We ran B3PW91 on selenium on the oxygen site (Se_O) (site 3 of 4) in Ba2VO4 (P21/c) (1 in 16) (remark: doubtful) and found that its calculated widest gap in the density of states around E_F is 2.297 eV.
When sodium on the barium site (Na_Ba) (site 2 of 4) in Ba5CrN5 (C2/m) (1 in 20) is calculated with r2SCANh (remark: doubtful), the calculated widest gap in the density of states around E_F is 0.361 eV.
We ran HSE06 on S substituting for O (site 3 of 4) in Ge3PO4F3 (P1) (25% S) and found that its calculated widest gap in the density of states around E_F is 4.323 eV and its calculated HOMO-LUMO energy gap ΔE_HL is 4.323 eV.
When Ti3GeO8 (P2) is calculated with r2SCAN+D3(BJ)-ATM, the calculated widest gap in the density of states around E_F is 2.590 eV and the calculated HOMO-LUMO energy gap ΔE_HL is 2.590 eV.
We ran HSE06 on ordered In0.4Al0.6P0.4As0.6 (C2) and found that its calculated widest gap in the density of states around E_F is 2.118 eV and its calculated HOMO-LUMO energy gap ΔE_HL is 2.118 eV.
We ran AM05 on Tl2CuAsO4 (P21) and found that its calculated widest gap in the density of states around E_F is 1.711 eV and its calculated HOMO-LUMO energy gap ΔE_HL is 1.711 eV.
When Zr6N7Br (P1) (close pair) is calculated with HSE06, the calculated widest gap in the density of states around E_F is 1.103 eV and the calculated HOMO-LUMO energy gap ΔE_HL is 0.084 eV.
When Ca5As4P4 (C2/m) is calculated with MN15-L, the calculated widest gap in the density of states around E_F is 1.372 eV and the calculated HOMO-LUMO energy gap ΔE_HL is 1.372 eV.